compound	symmetry	method	Fermi-level density of states [per eV per atom]
Ba4MnPa3O12	No. 229	DFT-r2SCAN	0.65
Sr6CuAg2	No. 12	DFT-r2SCAN	0.68